We ran PET-OMAD-S (machine-learned potential) on SnGe [P63mc] and found that its energy relative to the I-4m2 structure is -69.35 meV/atom.